Computed values

crystal, symmetry, system, functional, remark, result, observed
Au4Ge, P4/nbm, -, rMS-RPBEl, -, N(E) within ~0.2 eV of EF 0.229 states/eV per atom, -
Pd3Co, "R-3m, #166", -, DFT (LDA), -, N(E) within ~0.2 eV of EF 1.103 states/eV per atom; ⟨vF⟩ 3.515 10⁵ m/s; spin polarisation near the Fermi level -43.11 %; largest on-site spin moment 1.984 Bohr magnetons; orbital moment of the most magnetic element 0.119 Bohr magnetons, "Pd3Co (phase not stated): ordered moment 2 μB (for Co, neutron diffraction)"
CdSn4Se5, I4/mmm, -, DFT (r2SCAN), -, N(E) within ~0.2 eV of EF 0.039 states/eV per atom, -
ordered Cu4Sn0.5Ge0.5, "P422, #89", +0.5% strain applied along the [110] axis, DFT (LDA), -, N(E) within ~0.2 eV of EF 0.250 states/eV per atom, -
CoPt2Pd2, I4/mmm, at 10 GPa, v2-sregTM, -, N(E) within ~0.2 eV of EF 1.165 states/eV per atom; spin polarisation near the Fermi level -21.07 %; largest on-site spin moment 2.006 Bohr magnetons, -
C11b AlCr2, -, -, DFT (LDA), -, N(E) within ~0.2 eV of EF 0.828 states/eV per atom; ⟨vF⟩ 2.827 10⁵ m/s, -
Rh8Ge, I4/mmm, -3% biaxial strain in the (110) plane, r2SCAN+rVV10, -, N(E) within ~0.2 eV of EF 1.324 states/eV per atom, -
Al3Zn2NiY3, "P-62m, #189", +2% strain applied along the [0001] axis, LAK, -, N(E) within ~0.2 eV of EF 0.615 states/eV per atom, -
manganese aluminum (MnAl), "P4/mmm, #123", +3% strain applied along the [110] axis, OFR2, doubtful: the cell isn't fully relaxed, N(E) within ~0.2 eV of EF 0.505 states/eV per atom; ⟨vF⟩ 4.836 10⁵ m/s; spin polarisation near the Fermi level -38.27 %; largest on-site spin moment 2.468 Bohr magnetons; strain energy per atom 6.459 meV/atom; axial stress under uniaxial loading (tensile positive) 5.512 GPa, "unstrained MnAl (τ, P4/mmm): ordered moment 1.94 μB (for Mn)"
Y2OsPt3Si4, P-4m2, -2.4% biaxial strain in the (001) plane, r2SCAN-L, -, N(E) within ~0.2 eV of EF 0.341 states/eV per atom, -
Fe2In2STe3, "P3m1, #156", -, rev-vdW-DF2, -, N(E) within ~0.2 eV of EF 0.743 states/eV per atom; spin polarisation near the Fermi level -35.79 %; largest on-site spin moment 1.573 Bohr magnetons, -
CdPbSTe, "I-4m2, #119", -, optB86b-vdW, -, N(E) within ~0.2 eV of EF 0.102 states/eV per atom, -
dimanganese boride (Mn2B), "I4/mcm, #140", -, AM05, -, N(E) within ~0.2 eV of EF 0.807 states/eV per atom, -
Ta4HfN4, "I4/m, #87", -, DFT-PBEsol, -, N(E) within ~0.2 eV of EF 0.423 states/eV per atom, -
SnIn2Ni4Ca, "R-3m, #166", -, BLYP, -, N(E) within ~0.2 eV of EF 0.512 states/eV per atom, -
V2MoSn, Ama2, -, BEEF-vdW, "doubtful: the average over energy may be far from the value at the Fermi level itself, and can even change the other way", N(E) within ~0.2 eV of EF 0.649 states/eV per atom, -
GaZnGd, "P6_3/mmc, #194", -, PBEsol+SOC, -, N(E) within ~0.2 eV of EF 0.511 states/eV per atom; largest on-site spin moment 6.824 Bohr magnetons; largest absolute orbital contribution to an atom's magnetic moment 0.043 Bohr magnetons, -
Ti2V2C3, C2/m, -, OFR2, -, N(E) within ~0.2 eV of EF 0.411 states/eV per atom, -
CuAg4, Immm, -, optPBE-vdW, -, N(E) within ~0.2 eV of EF 0.269 states/eV per atom, -
U2RuC2, I4/mmm, -, DFT (LDA), -, N(E) within ~0.2 eV of EF 1.531 states/eV per atom; largest on-site spin moment 0.000 Bohr magnetons, -
SrMg2Ag4, I4/mmm, "+3% uniaxial strain along [110], other dimensions held", DFT-PBEsol, doubtful, N(E) within ~0.2 eV of EF 0.340 states/eV per atom, -
tetramanganese nitride (Mn4N), "Pm-3m, #221", "+3% (110) biaxial strain, out-of-plane dimension fixed", MS1, -, N(E) within ~0.2 eV of EF 0.848 states/eV per atom; spin polarisation near the Fermi level 31.63 %; largest on-site spin moment 3.069 Bohr magnetons, "unstrained Mn4N (ε, Pm-3m): ordered moment 3.85 μB (for Mn, 77 K, Mn I site, neutron diffraction)"
Ni3PtBa2, "R-3m, #166", +2% strain applied along the [0001] axis, DFT-PBEsol, -, N(E) within ~0.2 eV of EF 0.520 states/eV per atom; strain energy per atom 2.020 meV/atom; axial stress under uniaxial loading (tensile positive) 1.702 GPa, -
PbNi7, "P-6m2, #187", -, DFT (r2SCAN), -, N(E) within ~0.2 eV of EF 1.350 states/eV per atom; spin polarisation near the Fermi level -73.34 %; largest on-site spin moment 0.860 Bohr magnetons, -